A 2D sheet of ordered In0.75Ga0.25Se (space group Cm) (1-layer) was studied in rVV10, where its E_f equals -0.41 eV per atom.
Within r2SCAN+rVV10, Sc3NiC4 (space group Immm) is found to have an E_f of -0.62 eV per atom.
Ca2YAg (space group P4mm) was studied in optB88-vdW (remark: doubtful: it includes the strain energy of another functional's geometry), where its E_f equals -0.13 eV per atom.
SrGe2 (space group Pnma) was studied in DFT-LDA (remark: doubtful: it includes the strain energy of another functional's geometry), where its E_f equals -0.50 eV per atom.
Zr3Au2Al (space group Fd-3m) was studied in AM05 (remark: doubtful: it includes the strain energy of another functional's geometry), where its E_f equals -0.51 eV per atom.
TaTi3Pt2Al6 (space group P3m1) was studied in r²SCAN, where its E_f equals -0.74 eV per atom.
Within DFT-LDA, ScNb2B6 (space group P6/mmm) (remark: doubtful: it includes the strain energy of another functional's geometry) is found to have an E_f of -0.93 eV per atom.
Within HSE, Ru2Co2NiAl5 (space group Amm2) (remark: doubtful: it includes the strain energy of another functional's geometry) is found to have an E_f of -0.72 eV per atom.
Fr2NaAlCl6 (space group Fm-3m) was studied in PET-MAD-S 1.6 (machine-learned potential), where its E_f equals -2.11 eV per atom.
Ti5Pt3 (space group Cmmm) was studied in GGA-PBEsol, where its E_f equals -0.72 eV per atom.
Within SevenNet-l3i5 (machine-learned potential), Ga4Al2P4SbAs (space group Cmmm) is found to have an E_f of -0.07 eV per atom.
Within HSE, MgCu2Se2 (space group R-3m) is found to have an E_f of -0.69 eV per atom.
Sc6In2N (space group Fm-3m) was studied in PET-MAD-S 1.6 (machine-learned potential), where its E_f equals -0.86 eV per atom.
Within GGA-PBEsol, Au2Ag (space group Cmcm) is found to have an E_f of -0.05 eV per atom.
Ti4FeRh (space group P4/mmm) was studied in HSE (remark: doubtful: it includes the strain energy of another functional's geometry), where its E_f equals -0.34 eV per atom.
MgPd5Zn2 (space group I4/mmm) was studied in HSE (remark: doubtful: it includes the strain energy of another functional's geometry), where its E_f equals -0.72 eV per atom.
Within BLYP, V2Pt3Zn (space group P4/mmm) (remark: doubtful: it includes the strain energy of another functional's geometry) is found to have an E_f of -0.53 eV per atom.
Within r²SCAN, Ti8MnFe5Pd2 (space group I4/mmm) (remark: doubtful: it includes the strain energy of another functional's geometry) is found to have an E_f of -0.27 eV per atom.
Within WC, BaAgVTe3 (space group P2_1/m) (remark: doubtful: it includes the strain energy of another functional's geometry) is found to have an E_f of -0.69 eV per atom.
HfTiSSe3 (space group C2/m) was studied in SOGGA (remark: doubtful: it includes the strain energy of another functional's geometry), where its E_f equals -1.24 eV per atom.
Within r²SCAN, BeHfSi (space group P6_3/mmc) is found to have an E_f of -0.69 eV per atom.
Within r²SCAN, In4AlP4Sb (space group I-4m2) (remark: doubtful: it includes the strain energy of another functional's geometry) is found to have an E_f of -0.37 eV per atom.
La4MgIn3 (space group R-3m) was studied in PET-MAD-S 1.6 (machine-learned potential), where its E_f equals -0.51 eV per atom.
Within GGA-PBEsol, Ti8V4PdAu3 (space group Cm) is found to have an E_f of -0.32 eV per atom.